Simulation summary

| crystal | symmetry | method | result |
|---|---|---|---|
| AlPdLa | Pnma | r²SCAN | ΔH<sub>f</sub> -0.84 eV/atom |
| C<sub>7</sub>H<sub>6</sub>BrNO | P2<sub>1</sub>/c | r2SCAN+rVV10 | E<sub>hull</sub> 403 meV per atom; atomization energy per atom 4.84 eV/atom; calculated density 1.95 g/cm3 |
| Ce<sub>2</sub>Rb<sub>5</sub>Br<sub>12</sub> | C2/m | r2SCAN+U | occupied Br 4p band center relative to the Fermi level -1.62 eV |
| Li3Y2TiS6 | C2/m | r2SCAN shifted to the HSE06 gap | 589 nm index of refraction with vibration direction nearly normal to (001) 2.34; index of refraction along b at a wavelength of 589 nm 2.49; RI at 589 nm (vibration direction 9° from a) 2.56 |
| Zn<sub>2</sub>CuMgSr<sub>2</sub> | Ibam | r²SCAN | Re(ε) at 633 nm -8.5; absorptive part ε<sub>2</sub> of the complex permittivity for 633 nm light 15 |
| Ga<sub>3</sub>AuBa<sub>2</sub>Ge<sub>4</sub> | P-4m2 | r²SCAN | Re(ε) at 633 nm 2.3; absorptive part ε<sub>2</sub> of the complex permittivity for 633 nm light 24 |
| SnBr<sub>4</sub>·5H<sub>2</sub>O | C2/c | r2SCAN+SOC | valence-band spin splitting 0.00 meV; coefficient α of the SOC-induced valence-band spin splitting 0.00 eV Å; conduction-band spin splitting 0.00 meV; conduction-band spin-splitting coefficient α 0.00 eV Å |
| Zn<sub>2</sub>Cu<sub>2</sub>La<sub>3</sub>Si<sub>4</sub> | Immm | r²SCAN | n(La 5d) per atom summed over filled states 2.4; occupied La 5d band center relative to the Fermi level -2.33 eV; n(La 4f) per atom summed over filled states 0.2; occupied La 4f band center relative to the Fermi level -1.91 eV; n(Cu 3d) per atom summed over filled states 9.7; occupied Cu 3d band center relative to the Fermi level -3.44 eV |